Crystal & Space group & Case & Functional & Remark & Harmonic mean of the directional hole effective masses [m_0] \\
\hline
alpha-carbon tetrafluoride & No. 15 & under 1 GPa pressure & r²SCAN+D4 & doubtful & 6.956 \\